| Compound | Space group | Theory | Result |
|---|---|---|---|
| CaGdGa3O7 | Cmm2 | r2SCAN | Ga 4p orbital occupancy per atom 0.8; centre of gravity of the occupied Ga 4p states with respect to the top of the valence band -2.91 eV; O 2p orbital occupancy per atom 5.0; centre of gravity of the occupied O 2p states with respect to the top of the valence band -1.74 eV |
| C₁₀H₆O₄N₄ | Fmmm, #69 | r2SCAN+rVV10 | C 2p orbital occupancy per atom 2.3; centre of gravity of the occupied C 2p states with respect to the top of the valence band -5.75 eV; H 1s orbital occupancy per atom 0.5; centre of gravity of the occupied H 1s states with respect to the top of the valence band -7.75 eV; O 2p orbital occupancy per atom 4.7; centre of gravity of the occupied O 2p states with respect to the top of the valence band -3.62 eV |
| Cs₄LiCa₃Br₁₂ | Im-3m, #229 | r2SCAN+rVV10 | Cs 5p orbital occupancy per atom 6.0; centroid of the occupied Cs 5p PDOS (EF = 0) -6.56 eV; Br 4p orbital occupancy per atom 5.7; centroid of the occupied Br 4p PDOS (EF = 0) -1.10 eV |
| Mo₂Co₃Ir₃ | Pm, #6 | r2SCAN | Mo 4d orbital occupancy per atom 5.3; centroid of the occupied Mo 4d PDOS (EF = 0) -3.49 eV; Co 3d orbital occupancy per atom 7.7; centroid of the occupied Co 3d PDOS (EF = 0) -2.45 eV; Ir 5d orbital occupancy per atom 7.9; centroid of the occupied Ir 5d PDOS (EF = 0) -3.86 eV |
| K₃NpO₄(O₂)₂ | P2₁/c, #14 | r2SCAN | O 2p orbital occupancy per atom 4.3; centre of gravity of the occupied O 2p states with respect to the top of the valence band -3.65 eV |
| BaGdAgPo₃ | Cmcm, #63 | r2SCAN+rVV10 | Ba 5p orbital occupancy per atom 6.0; centre of gravity of the occupied Ba 5p states with respect to the top of the valence band -13.89 eV; Gd 5d orbital occupancy per atom 1.9; centre of gravity of the occupied Gd 5d states with respect to the top of the valence band -2.64 eV; Gd 4f orbital occupancy per atom 7.1; centre of gravity of the occupied Gd 4f states with respect to the top of the valence band -5.80 eV |
| C₁₆H₈F₂N₂O₂ | P2₁/c, #14 | r2SCAN+rVV10 | N 2p orbital occupancy per atom 3.6; centre of gravity of the occupied N 2p states with respect to the top of the valence band -6.50 eV; F 2p orbital occupancy per atom 5.2; centre of gravity of the occupied F 2p states with respect to the top of the valence band -6.72 eV |
| C₈H₂Cl₂O₄Zn | P2₁/c, #14 | r2SCAN+rVV10 | Zn 3d orbital occupancy per atom 9.9; centre of gravity of the occupied Zn 3d states with respect to the top of the valence band -4.64 eV; H 1s orbital occupancy per atom 0.7; centre of gravity of the occupied H 1s states with respect to the top of the valence band -5.85 eV; C 2p orbital occupancy per atom 2.4; centre of gravity of the occupied C 2p states with respect to the top of the valence band -5.16 eV |
| C12H15ClN2OS | P-1 | r2SCAN+rVV10 | N 2p orbital occupancy per atom 3.4; centre of gravity of the occupied N 2p states with respect to the top of the valence band -3.81 eV; S 3p orbital occupancy per atom 3.9; centre of gravity of the occupied S 3p states with respect to the top of the valence band -2.91 eV; Cl 3p orbital occupancy per atom 5.1; centre of gravity of the occupied Cl 3p states with respect to the top of the valence band -3.64 eV |
| Ca2Pd6B | Fm-3m | r2SCAN | Pd 4d orbital occupancy per atom 9.4; centroid of the occupied Pd 4d PDOS (EF = 0) -2.81 eV; B 2p orbital occupancy per atom 2.4; centroid of the occupied B 2p PDOS (EF = 0) -4.49 eV |
| Ba₂Pd₃PtSb₄ | P-4m2, #115 | r2SCAN | Sb 5s orbital occupancy per atom 1.7; centroid of the occupied Sb 5s PDOS (EF = 0) -9.56 eV; Sb 5p orbital occupancy per atom 3.7; centroid of the occupied Sb 5p PDOS (EF = 0) -3.22 eV |
| SrAu₂F₈ | Pnnm, #58 | r2SCAN | Au 5d orbital occupancy per atom 8.6; centre of gravity of the occupied Au 5d states with respect to the top of the valence band -2.49 eV; F 2p orbital occupancy per atom 5.6; centre of gravity of the occupied F 2p states with respect to the top of the valence band -2.56 eV |
| LaEuCoH6 | F-43m | r2SCAN | La 5d orbital occupancy per atom 2.0; centroid of the occupied La 5d PDOS (EF = 0) -4.28 eV; La 4f orbital occupancy per atom 0.2; centroid of the occupied La 4f PDOS (EF = 0) -3.44 eV; Eu 5d orbital occupancy per atom 1.6; centroid of the occupied Eu 5d PDOS (EF = 0) -4.51 eV |
| Gd₃Al₂ | P4₂/mnm, #136 | r2SCAN | Gd 5d orbital occupancy per atom 2.2; centroid of the occupied Gd 5d PDOS (EF = 0) -1.48 eV; Gd 4f orbital occupancy per atom 7.0; centroid of the occupied Gd 4f PDOS (EF = 0) -5.43 eV; Al 3p orbital occupancy per atom 2.3; centroid of the occupied Al 3p PDOS (EF = 0) -1.89 eV |
| C₁₃H₉N₃O₆S₂ | P-1, #2 | r2SCAN+rVV10 | C 2p orbital occupancy per atom 2.7; centre of gravity of the occupied C 2p states with respect to the top of the valence band -5.01 eV; H 1s orbital occupancy per atom 0.6; centre of gravity of the occupied H 1s states with respect to the top of the valence band -5.85 eV; O 2p orbital occupancy per atom 4.3; centre of gravity of the occupied O 2p states with respect to the top of the valence band -4.09 eV |
| Fr₂RbYbCl₆ | Fm-3m, #225 | r2SCAN+rVV10 | Rb 4p orbital occupancy per atom 6.0; centre of gravity of the occupied Rb 4p states with respect to the top of the valence band -8.15 eV; Yb 5d orbital occupancy per atom 1.9; Yb 4f orbital occupancy per atom 13.1; centre of gravity of the occupied Yb 4f states with respect to the top of the valence band -1.34 eV; Cl 3p orbital occupancy per atom 5.6 |
| LaTiGe | P4/nmm | r2SCAN | La 5d orbital occupancy per atom 2.2; centroid of the occupied La 5d PDOS (EF = 0) -1.61 eV; La 4f orbital occupancy per atom 0.1; centroid of the occupied La 4f PDOS (EF = 0) -1.22 eV; Ti 3d orbital occupancy per atom 2.8; centroid of the occupied Ti 3d PDOS (EF = 0) -1.26 eV |
| rock-salt lanthanum antimonide | - | r2SCAN+rVV10 | La 5d orbital occupancy per atom 1.9; La 4f orbital occupancy per atom 0.2; centroid of the occupied La 4f PDOS (EF = 0) -1.14 eV; Sb 5s orbital occupancy per atom 1.5; centroid of the occupied Sb 5s PDOS (EF = 0) -8.43 eV; Sb 5p orbital occupancy per atom 3.8 |
| Pd₈Bi₂Se | Immm, #71 | r2SCAN | Pd 4d orbital occupancy per atom 9.4; centroid of the occupied Pd 4d PDOS (EF = 0) -2.68 eV; Bi 6s orbital occupancy per atom 1.7; centroid of the occupied Bi 6s PDOS (EF = 0) -11.36 eV; Bi 6p orbital occupancy per atom 3.1; centroid of the occupied Bi 6p PDOS (EF = 0) -4.09 eV |
| Nb2V4C3S3 | C2/c | r2SCAN | Nb 4d orbital occupancy per atom 4.1; centroid of the occupied Nb 4d PDOS (EF = 0) -4.29 eV; V 3d orbital occupancy per atom 3.8; centroid of the occupied V 3d PDOS (EF = 0) -2.95 eV; C 2p orbital occupancy per atom 3.3; centroid of the occupied C 2p PDOS (EF = 0) -4.62 eV |
| Sr₂N₂F | C2/c, #15 | r2SCAN | N 2p orbital occupancy per atom 4.0; centroid of the occupied N 2p PDOS (EF = 0) -4.53 eV; F 2p orbital occupancy per atom 5.8; centroid of the occupied F 2p PDOS (EF = 0) -7.04 eV |
| K₃Mn₂Br₃Cl₄ | Immm, #71 | r2SCAN+U+rVV10 | K 3p orbital occupancy per atom 6.0; centre of gravity of the occupied K 3p states with respect to the top of the valence band -12.32 eV; Mn 3d orbital occupancy per atom 5.2; centre of gravity of the occupied Mn 3d states with respect to the top of the valence band -2.75 eV; Br 4p orbital occupancy per atom 5.7; centre of gravity of the occupied Br 4p states with respect to the top of the valence band -1.61 eV |
| tribarium tungstate | P1, #1 | r2SCAN | Ba 5p orbital occupancy per atom 5.9; centre of gravity of the occupied Ba 5p states with respect to the top of the valence band -10.74 eV; W 5d orbital occupancy per atom 3.1; centre of gravity of the occupied W 5d states with respect to the top of the valence band -3.74 eV; O 2p orbital occupancy per atom 5.1; centre of gravity of the occupied O 2p states with respect to the top of the valence band -1.77 eV |
| Mg3(SO4)2(OH)2 | P43212 | r2SCAN | H 1s orbital occupancy per atom 0.3; centre of gravity of the occupied H 1s states with respect to the top of the valence band -4.51 eV; S 3p orbital occupancy per atom 1.2; centre of gravity of the occupied S 3p states with respect to the top of the valence band -6.18 eV; O 2p orbital occupancy per atom 5.1; centre of gravity of the occupied O 2p states with respect to the top of the valence band -2.66 eV |